DFT results

| Compound | Symmetry | Case | Functional | Lattice thermal conductivity in its best direction at 300 K by the Boltzmann equation in r2SCAN+U [W/(m K)] | Mean lattice thermal conductivity with one isotope of each element at 300 K by the Boltzmann equation in r2SCAN+U [W/(m K)] | Share of the heat-carrying phonons' scattering that is by four-phonon collisions at 300 K by the Boltzmann equation in r2SCAN+U [%] | Free path beyond which half of the heat is carried at 300 K by the Boltzmann equation in r2SCAN+U [nm] | Lattice thermal conductivity along a at 300 K by the Boltzmann equation in r2SCAN+U [W/(m K)] | Lattice thermal conductivity along b at 300 K by the Boltzmann equation in r2SCAN+U [W/(m K)] |
|---|---|---|---|---|---|---|---|---|---|
| CoAl3O6 | R3 | temperature: 300, grain: 20 | r2SCAN+U | 37.45 | 35.58 | 2.0 | 73.6 | 34.59 | 34.59 |